Simulation summary

Task: estimate the r2SCAN result for tetragonal La₂Hf₂O₅S₂ (I4/mmm, no. 139).
Answer: E_above_hull 0.0 meV per atom, cohesive energy per atom 7.15 eV/atom, D_calc 6.62 g cm⁻³ and DFT+SOC formation energy -3.445 eV/atom

Task: estimate the r2SCAN result for K2PbO3 (Cmc21) (at 300 K).
Answer: frequency at 50% cumulative lattice thermal conductivity for 100 nm grains 49 1/cm and frequency at 90% cumulative lattice thermal conductivity for 100 nm grains 359 1/cm

Task: estimate the r2SCAN+rVV10 result for tetragonal Ba₂HI₂F (P4̄m2, no. 115).
Answer: Ba-projected ⟨ω_ph⟩ 90 1/cm, H-projected ⟨ω_ph⟩ 774 1/cm, I-projected ⟨ω_ph⟩ 73 1/cm and F-projected ⟨ω_ph⟩ 209 1/cm

Q: What does r2SCAN give for tetragonal Ca₄AsPO (I4mm, no. 107)?
A: The calculated energy gap is 1.63 eV.